Calculated properties

With r2SCAN, we obtain for ZrGaSe(100) (P4/nmm) (slab thickness = 9.1 Å) an average DOS within approximately ±0.2 eV of the Fermi level of 0.585 states/eV per atom.

With HSE06, we obtain for Ba2As (I4/mmm) an average DOS within approximately ±0.2 eV of the Fermi level of 0.456 states/eV per atom.

With N12, we obtain for Hf5Ru6Sn(001) (Immm) (slab thickness = 20.4 Å) an average DOS within approximately ±0.2 eV of the Fermi level of 0.382 states/eV per atom.

Calculations on the (110) surface of Ba8Pt3Pd2 (C2/m) (7.6 Å film) with r2SCAN yield an average DOS within approximately ±0.2 eV of the Fermi level of 0.617 states/eV per atom.

Calculations on Zr5RuCo4(110) (P4/mmm) (slab thickness = 6.7 Å) with r2SCAN+rVV10 yield an average DOS within approximately ±0.2 eV of the Fermi level of 0.703 states/eV per atom, a spin polarisation of the electronic states near the Fermi level of -15.75 % and a maximum site-projected spin moment of 1.504 μ_B.

With PBEsol, we obtain for Y2MnGa3(10-10) (P6_3/mmc) (slab thickness = 14.3 Å) an average DOS within approximately ±0.2 eV of the Fermi level of 0.708 states/eV per atom, a spin polarisation of the electronic states near the Fermi level of -17.07 % and a maximum site-projected spin moment of 3.032 μ_B.

Calculations on LaYPd2In4(010) (Amm2) (slab thickness = 11.4 Å) with PBEsol (remark: doubtful) yield an average DOS within approximately ±0.2 eV of the Fermi level of 0.562 states/eV per atom.

With HSE06, we obtain for a (0001)-oriented film of Rh2Pd3 (approximately 11 Å thick, {111} in cubic notation) an average DOS within approximately ±0.2 eV of the Fermi level of 1.284 states/eV per atom.

With HSE06, we obtain for a (100)-oriented film of Co3PtNi2 (about 11 Å thick, orientation given in the ordered crystal's axes, with copper in place of the outermost nickel) an average DOS within approximately ±0.2 eV of the Fermi level of 0.245 states/eV per atom, a spin polarisation of the electronic states near the Fermi level of 0.42 % and a maximum site-projected spin moment of 2.235 μ_B.

Calculations on Au2Sn(101) (I4/mmm) (slab thickness = 17.0 Å) with r2SCAN yield an average DOS within approximately ±0.2 eV of the Fermi level of 0.330 states/eV per atom.

With r2SCAN, we obtain for Zr3Sn(111) (Pm-3m) (slab thickness = 7.6 Å) an average DOS within approximately ±0.2 eV of the Fermi level of 1.314 states/eV per atom.

With r2SCAN+D3(BJ), we obtain for Ta3In(110) (P4/mmm) (slab thickness = 9.6 Å) an average DOS within approximately ±0.2 eV of the Fermi level of 0.763 states/eV per atom.